formula	space group	system	functional	remark	result
monoclinic HfO2	P21/c	S on O's site next to Sn on Hf's site, in its lowest form at each charge	r2SCAN	not checked against measurements	relaxation volume of the defect with charge +2, electron chemical potential at the VBM 6.2 Å3; relaxation volume (charge state +2, electron reservoir at the CBM) 7.9 Å3; strain derivative of the defect formation energy, dE_f/dε, for biaxial tension in the (001) plane, q = +2, EF at the VBM -181 meV/%; formation energy strain slope, uniaxial tension ∥ [100], q = +2, EF − E_VBM = 0 0 meV/%
monoclinic Ga2O3	-	Be atom occupying a Ga lattice site adjacent to interstitial Li, most stable configuration of each charge state	DD-r2SCAN	not checked against measurements	relaxation volume in charge state 0 1.0 Å3; dE_f/dε for biaxial strain in the (001) plane, tension positive, q = 0 0 meV/%; dE_f/dε (uniaxial stress ∥ [100], tensile ε > 0, q = 0) -94 meV/%
ZB GaAs	-	N atom occupying an As lattice site adjacent to a Si atom occupying a Ga lattice site, most stable configuration of each charge state	DD-r2SCAN	the pair may not be bound	relaxation volume of the defect with charge +1, electron chemical potential at the VBM -31.2 Å3; relaxation volume (charge state +1, electron reservoir at the CBM) -13.1 Å3; strain derivative of the defect formation energy, dE_f/dε, for biaxial tension in the (001) plane, q = +1, EF at the VBM 167 meV/%; minimum ∂E_form/∂ε over orientations, uniaxial tension along [110] with lateral relaxation, charge state +1, Fermi level at Ev 76 meV/%; max. dE_f/dε over orientations (uniaxial stress ∥ [110], tensile ε > 0, q = +1, EF = E_VBM) 89 meV/%
MgO	Fm-3m	S on O's site next to a vacancy of O, in the lowest form on its migration path	PBEsol	a rival form or path lies close; not checked against measurements	relaxation volume in charge state 0 18.9 Å3
diamond-cubic Ge	-	substitutional In impurity adjacent to a substitutional P impurity, most stable configuration of each charge state	DD-r2SCAN	-	relaxation volume in charge state 0 6.5 Å3; dE_f/dε for biaxial strain in the (001) plane, tension positive, q = 0 -39 meV/%; dE_f/dε (uniaxial stress ∥ [110], tensile ε > 0, q = 0) -19 meV/%
rock-salt ZrN	Fm-3m	Cu on Zr's site	PBEsol	not checked against measurements	relaxation volume -1.3 Å3; biaxial strain coefficient of the formation energy, (001) plane, tensile strain positive 36 meV/%; dE_f/dε (uniaxial stress ∥ [100], tensile ε > 0) 15 meV/%
alpha-Al2O3	-	Ge atom occupying an Al lattice site adjacent to a Si atom occupying an Al lattice site, most stable configuration of each charge state	HSE06	the pair may not be bound; not checked against measurements	relaxation volume of the defect with charge +2, electron chemical potential at the VBM -0.1 Å3; relaxation volume (charge state +2, electron reservoir at the CBM) 16.3 Å3; strain derivative of the defect formation energy, dE_f/dε, for biaxial tension in the (001) plane, q = +2, EF at the VBM 172 meV/%; minimum ∂E_form/∂ε over orientations, uniaxial tension along [100] with lateral relaxation, charge state +2, Fermi level at Ev 60 meV/%; max. dE_f/dε over orientations (uniaxial stress ∥ [100], tensile ε > 0, q = +2, EF = E_VBM) 61 meV/%
c-BN	-	interstitial Ta, in the most stable geometry along its diffusion pathway	PBEsol	not checked against measurements	relaxation volume of the defect with charge +2, electron chemical potential at the VBM 25.3 Å3; relaxation volume (charge state +2, electron reservoir at the CBM) 26.2 Å3
TaN	P-62m	He hopping between interstitial positions, highest saddle point on the [001] migration path, He adjacent to 3 Ta and 3 N	r2SCAN	rough, from a coarse k-mesh	relaxation volume 4.8 Å3
monoclinic ZrO2	P2_1/c	Ca atom occupying a Zr lattice site adjacent to a Nb atom occupying a Zr lattice site, most stable configuration of each charge state	HSE06	not checked against measurements	relaxation volume of the defect with charge -2, electron chemical potential at the VBM 5.0 Å3; relaxation volume (charge state -2, electron reservoir at the CBM) 6.2 Å3
wurtzite AlN	P63mc	C on N's site next to Hf on Al's site, in its lowest form at each charge	DD-r2SCAN	not checked against measurements	relaxation volume of the defect with charge -1, electron chemical potential at the VBM 13.5 Å3; relaxation volume (charge state -1, electron reservoir at the CBM) 6.4 Å3; strain derivative of the defect formation energy, dE_f/dε, for biaxial tension in the (001) plane, q = -1, EF at the VBM -444 meV/%; minimum ∂E_form/∂ε over orientations, uniaxial tension along [100] with lateral relaxation, charge state -1, Fermi level at Ev -162 meV/%; max. dE_f/dε over orientations (uniaxial stress ∥ [100], tensile ε > 0, q = -1, EF = E_VBM) -151 meV/%
rutile SnO2	P42/mnm	interstitial N, in the lowest form on its migration path	HSE06	not checked against measurements	relaxation volume of the defect with charge +3, electron chemical potential at the VBM 11.2 Å3; relaxation volume (charge state +3, electron reservoir at the CBM) 37.7 Å3